Crystal & Space group & System & Functional & Magnitude of the slip vector [Å] \\
\hline
Cu$_3$Au & Pm$\bar{3}$m & γ-line for a rigid shift of 1/6[11$\bar{2}$] on the (111) plane, interlayer gap 2.12 Å at the cut, equibiaxial tensile strain of 2% within the slip plane & r2SCAN & 1.555 \\
InP & F-43m & slip by 1/2[1-10] on (111), in the shuffle set & r2SCAN & 4.177 \\
Re & P6$_3$/mmc & γ-line for a rigid shift of 1/3[$\bar{1}$$\bar{1}$23] on the (11$\bar{2}$2) plane & r2SCAN & 5.245 \\
NiGe & Pnma & glide by [010] on the (001) slip plane, glide-plane interlayer distance 1.00 Å, b the shortest and c the longest cell axis & r2SCAN & 3.446 \\
NiGa & Pm-3m & slip by [001] on (110) & r2SCAN & 2.878 \\
CoAl & Pm$\bar{3}$m & glide by [001] on the (110) slip plane, biaxially compressed by 2% in the plane & r2SCAN & 2.767 \\
CdS & P63mc & slip by 1/3[1-100] on (0001), in the glide set & r2SCAN & 2.404 \\
GaN & P6$_3$mc & γ-line for a rigid shift of 1/3[$\bar{1}$2$\bar{1}$0] on the (10$\bar{1}$0) plane, slip plane between atomic planes 1.84 Å apart, p = 2×10²⁰ cm⁻³ & r2SCAN & 3.184 \\
Al & Fm$\bar{3}$m & γ-line for a rigid shift of 1/6[11$\bar{2}$] on the (111) plane, 3% tensile strain normal to the plane, including the work done against the constant normal stress & r2SCAN & 1.631 \\
AlN & P6$_3$mc & γ-line for a rigid shift of 1/3[$\bar{1}$2$\bar{1}$0] on the (10$\bar{1}$0) plane, interlayer gap 1.78 Å at the cut, equibiaxial tensile strain of 2% within the slip plane & r2SCAN & 3.169 \\
GaSb & F$\bar{4}$3m & γ-line for a rigid shift of 1/2[1$\bar{1}$0] on the (111) plane, shuffle set, normal strain of −3% (negative = compressive), energies as enthalpies at that constant normal stress & r2SCAN & 4.336 \\
Ge & P6$_3$/mmc & glide by [0001] on the (10$\bar{1}$0) slip plane, interplanar spacing 2.31 Å at the slip plane & r2SCAN & 6.604 \\
InN & P6$_3$mc & γ-line for a rigid shift of 1/3[1$\bar{1}$00] on the (0001) plane, slip between the narrowly spaced planes (glide set), 3% out-of-plane tension, p–V-type work against that constant normal stress counted & r2SCAN & 2.048 \\
AlSb & F$\bar{4}$3m & γ-line for a rigid shift of 1/6[11$\bar{2}$] on the (111) plane, glide-type plane, not shuffle & r2SCAN & 2.522 \\
SiC & F-43m & slip by 1/2[1-10] on (111), in the shuffle set, with 2×10²⁰ free electrons per cm³ & r2SCAN & 3.080 \\
IrSi & Pnma & glide by [100] on the (010) slip plane, glide-plane interlayer distance 1.63 Å, b the shortest and c the longest cell axis & r2SCAN & 5.540 \\
CoSi$_2$ & Fm$\bar{3}$m & glide by [100] on the (001) slip plane, interlayer gap 1.37 Å at the cut, pre-stretched by 3% along the slip-plane normal, stress held constant and its work counted & r2SCAN & 5.316 \\
AlAs & F$\bar{4}$3m & γ-line for a rigid shift of 1/2[1$\bar{1}$0] on the (111) plane, shuffle set, 2% biaxial compressive strain in the slip plane & r2SCAN & 3.935 \\
Ru & Fm$\bar{3}$m & γ-line for a rigid shift of 1/6[11$\bar{2}$] on the (111) plane & r2SCAN & 1.546 \\
CuAl$_2$ & I4/mcm & γ-line for a rigid shift of 1/2[1$\bar{1}$1] on the (121) plane, interplanar spacing 1.17 Å at the slip plane & r2SCAN & 4.875 \\
RuAl & Pm$\bar{3}$m & glide by [001] on the (110) slip plane, 2% biaxial tensile strain in the plane & r2SCAN & 3.043 \\
PbTe & Fm$\bar{3}$m & γ-line for a rigid shift of 1/2[1$\bar{1}$0] on the (111) plane & r2SCAN & 4.621 \\
MoP & P$\bar{6}$m2 & γ-line for a rigid shift of 1/3[2$\bar{1}$$\bar{1}$0] on the (01$\bar{1}$1) plane & r2SCAN & 3.236 \\
ZnSe & F$\bar{4}$3m & γ-line for a rigid shift of 1/2[1$\bar{1}$0] on the (111) plane, shuffle set, 2% biaxial compressive strain in the slip plane & r2SCAN & 3.927 \\